First-principles data

Calculations on NaBeInCl4 [P2_1/m] with HSE06 yield a calculated direct gap Eg^dir of 4.86 eV and a calculated electronic band gap Eg with SOC included of 4.47 eV.